N at a Σ = 13 (431)[$\bar{1}$11] symmetric tilt GB in face-centred cubic Cu, one solute per 0.98 nm² of boundary area / GGA-PBEsol (remark: the same calculation in r2SCAN missed its lab check) / segregation energy from an interstitial site in bulk Cu (negative if bound) (most stable site): -0.77 eV
O at the Cu(111)/C-terminated 3C-SiC($\bar{1}$$\bar{1}$$\bar{1}$) coincidence interface, most compressed Cu site substituted (one solute per 0.72 nm²), 13:9 commensurate cells, misorientation 13.9°, SiC strains -1.4% and -1.4% / r²SCAN (remark: not checked against measurements; an idealized interface, with no sites tried inside the SiC) / segregation energy from an interstitial site in bulk Cu (negative if bound): -0.88 eV